## Al8As3Sb5 in R3m
DFT (PBEsol) results
m$_h$* (harmonic average over directions): 0.214 m₀

## O$_8$P$_2$Zn$_3$ in P$\bar{1}$, #2, [010] axis strained by -2.25%, remaining dimensions unchanged
N12 results
m$_h$* (harmonic average over directions): 2.014 m₀

## BaMg$_2$O$_7$Si$_2$ in C2/c, #15, uniaxially strained by -2% along [100]
DFT (PBEsol) results
remark: doubtful
m$_h$* (harmonic average over directions): 5.882 m₀

## MoO$_4$Sr in I4$_1$/amd, #141
LAK results
remark: doubtful
m$_h$* (harmonic average over directions): 9.126 m₀

## As$_2$Ba$_3$S$_8$ in P$\bar{3}$m1, #164, -0.75% (0001) biaxial strain
DFT-LDA results
m$_h$* (harmonic average over directions): 0.696 m₀

## MgCdC2N4 in R-3m
mBEEF results
m$_h$* (harmonic average over directions): 1.292 m₀

## scheelite-type BaO$_4$W in I4$_1$/a, #88
optB88-vdW results
remark: doubtful
m$_h$* (harmonic average over directions): 3.220 m₀

## ordered SrSe$_{0.25}$Te$_{0.75}$ in Cmmm, #65, uniaxially strained by +1.2% along [100]
r2SCAN meta-GGA results
m$_h$* (harmonic average over directions): 0.425 m₀
strain energy per atom: 0.770 meV/atom
uniaxial stress (tension positive): 0.615 GPa

## BaBrSbSr in R3m, #160
DFT (PBEsol) results
m$_h$* (harmonic average over directions): 0.490 m₀
G$_{VRH}$: 12.94 GPa
VRH-averaged elastic modulus E: 32.86 GPa
C$_{11}$: 45.93 GPa
C$_{12}$: 17.73 GPa

## HfSe$_2$ in Pca2$_1$, #29
BLYP results
m$_h$* (harmonic average over directions): 0.284 m₀

## La$_4$O$_8$Pd in Cmmm, #65
r²SCAN+rVV10 results
remark: doubtful
m$_h$* (harmonic average over directions): 3.322 m₀

## YBiCu2Te4 in P2/m
DFT (PBEsol) results
remark: doubtful
m$_h$* (harmonic average over directions): 0.480 m₀